Simulation summary

## trigonal YIrBi [P31m], Hf_Y defect, site fraction 1/9
r²SCAN+SOC results
DOS within ~0.4 eV of E_F: 0.431 states/eV per atom